Q: What does DFT-r2SCAN give for Cu2 K2 S4 Ti1 [P4_2/mcm]?
A: The relative coherence contribution to the lattice thermal conductivity at 300 K (r2SCAN) is 8 %, the max/min LTC anisotropy at 300 K (DFT-r2SCAN + BTE) is 2.05, the lowest directional κL at 300 K (r2SCAN, phonon BTE) is 1.09 W/(m·K), the mean phonon Γ/ω (r2SCAN, 300 K) is 2.9 %, the maximum directional lattice thermal conductivity at 300 K from the Boltzmann transport equation with r2SCAN is 2.23 W/(m·K) and the MFP below which phonons contribute 50% of κ_lat at 300 K (r²SCAN, BTE) is 14.4 nm.

Q: What does DFT-r2SCAN give for orthorhombic ZnSb?
A: The relative coherence contribution to the lattice thermal conductivity at 300 K (r2SCAN) is 6 %, the mean phonon Γ/ω (r2SCAN, 300 K) is 4.6 %, the maximum directional lattice thermal conductivity at 300 K from the Boltzmann transport equation with r2SCAN is 2.74 W/(m·K), the MFP below which phonons contribute 50% of κ_lat at 300 K (r²SCAN, BTE) is 102.8 nm, the direction-averaged phonon thermal conductivity of the isotopically pure crystal at 300 K from the Boltzmann transport equation with r2SCAN is 2.55 W/(m·K) and the relative weight of four-phonon processes in the scattering of heat-conducting phonons at 300 K (r2SCAN Boltzmann transport) is 9 %.